First-principles data

transition-state theory on HSE06-D3(BJ)//r2SCAN+rVV10 predicts that the reaction O-[C3H9Si]* + Mo(NMe2)4 → O-Mo(NMe2)3* + [C3H9Si]NMe2 (Mo(NMe2)4 = tetrakis(dimethylamido)molybdenum) at a full inhibitor layer of (dimethylamino)trimethylsilane (bound by SiMe3(NMe2) + H* → SiC3H9* + C2H7N; 2.8 per nm²) on a-SiO<sub>2</sub> with a surface OH coverage of 4.1 per nm² (1.45 nm² cell, gas at 10 Pa) (remark: not checked against measurements; its electronic state is in doubt; one patch of a glass that a learned potential made; the slab has a lower form; with estimated vibrations) has a log10 of the net turnover frequency in s⁻¹ at 150 °C, neglecting competing reactions of -37.3, a log10 of the net turnover frequency in s⁻¹ at 250 °C, neglecting competing reactions of -31.2 and a log10 of the net turnover frequency in s⁻¹ at 350 °C, neglecting competing reactions of -26.9.
transition-state theory on ωB97M-V//r2SCAN+rVV10 gives the reaction Mo(CO)6 → Mo(CO)5* + CO at a full inhibitor layer of 2,2,6,6-tetramethyl-3,5-heptanedione (enol) (bound by Hthd + NH2* → C11H19O2* + NH3; 1.7 per nm²) on a-Si<sub>3</sub>N<sub>4</sub> surface bearing 4.3 NH<sub>2</sub> groups and 4.3 NH groups per nm² (1.16 nm² cell, gas at 10 Pa) (remark: not checked against measurements; from a constrained structure, not a true saddle; its edge-sharing tetrahedra may be unusually reactive; one patch of a glass that a learned potential made; the final products' energy is unknown; the slab has a lower form; with estimated vibrations) a log10 of the net turnover frequency in s⁻¹ at 150 °C, neglecting competing reactions of -61.9, a log10 of the net turnover frequency in s⁻¹ at 250 °C, neglecting competing reactions of -50.1 and a log10 of the net turnover frequency in s⁻¹ at 350 °C, neglecting competing reactions of -42.1.
transition-state theory on optB88-vdW//r2SCAN+rVV10 gives the reaction [C4H9S]* + AlMe3 → Me* + [C4H9S]AlMe2 (AlMe3 = trimethylaluminium) at a full inhibitor layer of butanethiol (bound by BuSH → C4H9S* + ½ H2; 5.7 per nm²) on clean Ru(0001) (1.57 nm² cell, gas at 10 Pa) (remark: not checked against measurements; from a constrained structure, not a true saddle; the top may be a constrained point on the way into the layer; with estimated vibrations) a log10 of the net turnover frequency in s⁻¹ at 150 °C, neglecting competing reactions of -20.0, a log10 of the net turnover frequency in s⁻¹ at 250 °C, neglecting competing reactions of -16.1 and a log10 of the net turnover frequency in s⁻¹ at 350 °C, neglecting competing reactions of -13.4.
transition-state theory on optB88-vdW//r2SCAN+rVV10 predicts that the reaction Mo(NtBu)2(NMe2)2 → Mo(NtBu)(NMe2)2* + NtBu* (Mo(NtBu)2(NMe2)2 = bis(tert-butylimido)bis(dimethylamido)molybdenum) on clean W(110) (1.48 nm² cell, gas at 10 Pa) (remark: r2SCAN+rVV10 missed its lab check on sticking probabilities; other bonds change too; the saddle covers only part of the step; with estimated vibrations) has a log10 of the net turnover frequency in s⁻¹ at 150 °C, neglecting competing reactions of 4.2, a log10 of the net turnover frequency in s⁻¹ at 250 °C, neglecting competing reactions of 4.1, a log10 of the net turnover frequency in s⁻¹ at 350 °C, neglecting competing reactions of 4.1 and a log10 of the net turnover frequency in s⁻¹ at 450 °C, neglecting competing reactions of 4.0.